Computed values

1. hexagonal Br3 Ca1 Cs1 (10-10) surface (P63/mmc, No. 194), 13.4-Å-thick slab: MACE-MPA-0 (machine-learned potential) specific surface energy 0.08 J m⁻²
2. monoclinic Ge2 Si2 Ta1 Ti1 (100) surface (C2, No. 5), 10.6-Å-thick slab: PBE (remark: doubtful: it includes the strain energy of another functional's geometry) specific surface energy 1.66 J m⁻²
3. rhombohedral Fe3 Ni2 (0001) surface (R-3m, No. 166), 8.2-Å-thick slab: MACE-MPA-0 (machine-learned potential) specific surface energy 2.56 J m⁻²
4. half-Heusler MgCuSn (110) surface, 11.0-Å-thick slab: PBE specific surface energy 0.83 J m⁻²
5. rhombohedral Ag (11-20) surface (R-3m, No. 166), 4.3-Å-thick slab: CHGNet 0.3.0 (machine-learned potential) specific surface energy 0.64 J m⁻² [expt.: Ag (Fm-3m): mean surface energy 1.14 J/m² (crystal-vapor)]
6. HfTiGeSi3 (C2), (100) surface, 8.6 Å film: RPBE (remark: doubtful: it includes the strain energy of another functional's geometry) specific surface energy 1.44 J m⁻²
7. marcasite-type NiSb2 (010) surface, 12.7-Å-thick slab: PBE specific surface energy 0.76 J m⁻²
8. α-LiAlO2 (11-20) surface (R-3m, No. 166), 4.2-Å-thick slab: rigid-ion Morse (force field) specific surface energy 2.70 J m⁻²
9. Rb2S (Pnma), (010) surface, 5.0 Å film: SCAN (remark: doubtful: it includes the strain energy of another functional's geometry) specific surface energy 0.21 J m⁻²
10. BaCaGa4P4 (P-3m1), (11-20) surface, 7.9 Å film: r²SCAN (remark: doubtful: it includes the strain energy of another functional's geometry) specific surface energy 0.79 J m⁻²
11. monoclinic Nb1 Ta2 Te6 (010) surface (C2/m, No. 12), 3.6-Å-thick slab: r²SCAN (remark: doubtful: it includes the strain energy of another functional's geometry) specific surface energy 0.39 J m⁻²
12. tetragonal Cu3 Li1 (100) surface (I4/mmm, No. 139), 7.3-Å-thick slab: PBE specific surface energy 1.10 J m⁻²
13. eta-AuSn4 (Ccce), (001) surface, 9.8 Å film: PET-MAD-S 1.6 (machine-learned potential) specific surface energy 0.44 J m⁻²
14. antifluorite Mg2Ge (111) surface (Fm-3m, No. 225), 3.7-Å-thick slab: PW91 (remark: doubtful: it includes the strain energy of another functional's geometry) specific surface energy 0.62 J m⁻²
15. Nb2AlC MAX phase (P63/mmc), (11-20) surface, 6.2 Å film: MACE-MPA-0 (machine-learned potential) specific surface energy 2.31 J m⁻²
16. monoclinic Cd1 S1 Se2 Zn2 (010) surface (Cm, No. 8), 8.1-Å-thick slab: Stillinger-Weber (force field) specific surface energy 0.93 J m⁻²
17. Ni2GeSi (P21), (001) surface, 9.4 Å film: PBE specific surface energy 0.70 J m⁻²
18. hexagonal N1 W1 (10-10) surface (P63mc, No. 186), 5.0-Å-thick slab: AM05 (remark: doubtful: it includes the strain energy of another functional's geometry) specific surface energy 1.43 J m⁻²
19. rhombohedral Sb (11-20) surface, 4.4-Å-thick slab: revPBE+D3(BJ) (remark: doubtful: it includes the strain energy of another functional's geometry) specific surface energy 0.66 J m⁻²
20. orthorhombic Co1 Fe2 (010) surface (Fmmm, No. 69), 10.1-Å-thick slab: EAM (force field) specific surface energy 1.66 J m⁻²
21. hexagonal Ag1 Al1 (11-20) surface (P-6m2, No. 187), 8.8-Å-thick slab: PBEsol specific surface energy 1.09 J m⁻²
22. B2 W0.5Mo0.5 (110) surface, 4.4-Å-thick slab: PET-MAD-S 1.6 (machine-learned potential) specific surface energy 3.11 J m⁻²
23. tetragonal Co2 Ni1 Si6 (100) surface (I4/mmm, No. 139), 7.6-Å-thick slab: r²SCAN (remark: doubtful: it includes the strain energy of another functional's geometry) specific surface energy 1.86 J m⁻²
24. orthorhombic Pd1 Si2 Ti1 (100) surface (Pmn21, No. 31), 3.9-Å-thick slab: PBEsol specific surface energy 1.48 J m⁻²